Simulation summary

Compound  Symmetry  System  Theory  Result
InAlPAs  Pmm2  +2% uniaxial strain along [100]  PBEsol+D3(BJ)  me* 0.10 m₀
MgAg2  C2/c  -  DFT-PBE  ρ 7.303 g/cm³; mean nearest-neighbour distance 2.870 Å; a 8.670 Å; unit-cell parameter b 5.161 Å; lattice parameter c 6.043 Å; conventional unit cell angle β 126.1 deg